DFT results

Formula & Symmetry & Theory & Electron density-of-states effective mass [m_0] & N$_C$ (300 K) [cm⁻³] & Energy separation to the next conduction band of the same spin [eV] & m$_h$ [m_0] & Hole DOS mass m$_{dh}$ [m_0] & Effective density of states in the valence band at 300 K [cm⁻³] \\
\hline
FeScTeO6 & P42nm & r2SCAN+U & 8.1 & 5.8e+20 & 0.05 & 2.0 & 1.9 & 6.6e+19 \\